barium palladium antimonide BaPdSb in I4₁md by r2SCAN+rVV10 (remark: metallic, and in good metals electrons carry most of the heat) → bulk over shear modulus 2.43, longitudinal sound speed 3.67 km/s, transverse sound speed 1.89 km/s, mean sound speed 2.12 km/s, Debye temperature 205 K, minimum lattice thermal conductivity 0.44 W/(m K)
ytterbium copper germanide YbCuGe in P6₃/mmc by r2SCAN (remark: metallic, and in good metals electrons carry most of the heat) → bulk over shear modulus 1.81, longitudinal sound speed 3.75 km/s, transverse sound speed 2.12 km/s, mean sound speed 2.35 km/s, Debye temperature 262 K, minimum lattice thermal conductivity 0.62 W/(m K)